First-principles data

With optB86b-vdW on r2SCAN geometries, we obtain for La dissolved in Pd$_{2}$Si (space group P$\bar{6}$2m, #189) (rich limits from the elemental reference phases or the onset of spontaneous vacancy formation, neglecting secondary compound phases) (remark: the same calculation in r2SCAN missed its lab check; this route is in doubt) an equilibrium E$_{a}$ for Pd-vacancy-assisted diffusion from the ground-state site, Pd-rich of 3.96 eV and an equilibrium activation energy for diffusion by the Pd vacancy mechanism, relative to its most stable site (Si-rich limit) of 1.41 eV.